DFT results

DFT-HSE06 gives MgCu2GeTe4 (#121) a calculated energy band gap of 0.98 eV.
DFT (LDA) predicts that Mg3LiSc8 (#8) has a calculated energy band gap of 0.00 eV.
DFT-PBEsol predicts that In2ScLa5N2 (#139) has a density of states within about 0.4 eV of the Fermi energy of 0.584 states/eV per atom, a polycrystalline shear modulus in the Voigt-Reuss-Hill approximation of 46.29 GPa, a Young's modulus (Voigt–Reuss–Hill average) of 115.4 GPa, a Γ-point frequency of the computational cell's topmost phonon branch of 411.6 1/cm, a Poisson's ratio from the Hill-averaged bulk and shear moduli of 0.246 and a longitudinal wave speed cL in a polycrystal of 4.510 km/s.
BEEF-vdW predicts that Hg3SSe2 (#9) has an E_form of -0.07 eV per atom.
DFT-HSE06 gives In2SSe2 (#8) a ρ_calc of 4.729 g/cm3, an average nearest-neighbor distance of 2.489 Å and an average bond length from In to its 4 closest atoms of 2.576 Å.
DFT-PBEsol gives GaZn3Ni3 (#166) a resistivity ρ at 300 K of 14.9 μΩ-cm.
r2SCAN0 gives alpha-B (#166) (ε_[11-20] = +2.25%, uniaxial) a calculated lowest direct bandgap of 3.414 eV. Experiment gives B (amorphous) a smallest direct gap of 2.08 eV (298 K, onset of direct absorption, tentative assignment, 0.37 um film, optical absorption).
PET-OMat-S+D3(BJ) (machine-learned potential) predicts that Al3PAs2 (#156) (biaxially strained by +2.4% in the (0001) plane, cell otherwise fixed) has a strain energy of 14.29 meV atom⁻¹ and a mean in-plane normal stress in the tension-positive convention of 4.157 GPa.
DFT-r2SCAN gives InAgPt2 (#123) an E_form of -0.37 eV per atom.
PBEsol+DMFT gives CuVSe2 (#186) a largest lasting magnetic moment of any d shell in the paramagnetic regime of 0.312 μ_B and a largest instantaneous d-shell magnetic moment of 1.967 μ_B.
rMS-RPBEl predicts that AlPt2Ge (#26) has an E_form of -0.79 eV per atom.
DFT-PBEsol gives Zr2Hf (#191) (-1% biaxial strain parallel to (0001)) a cell volume per atom of 21.5 Å³ per atom.
r2SCAN+SOC gives AlRu (#198) a density of states within about 0.2 eV of the Fermi energy of 0.724 states/eV per atom.
DFT-HSE06 predicts that HfTi3 (Cmcm) has a density of states within about 0.2 eV of the Fermi energy of 0.573 states/eV per atom.
DFT-r2SCAN gives VO2(R) (biaxially strained by +1.5% in the (110) plane, cell otherwise fixed) (remark: without LO-TO splitting) a highest phonon wavenumber at q = 0 (without LO–TO splitting) of 603 1/cm. When unstrained VO2 (low-temperature phase, P21/c) is measured, the highest zone-centre phonon is 710 cm⁻¹ (infrared-active, E perpendicular to a_m, infrared spectroscopy).
rVV10 gives SnB2O3Br2 (#157) (remark: doubtful: the gap is so narrow that the bands may be inverted) an electron effective mass m* of 1.12 m0.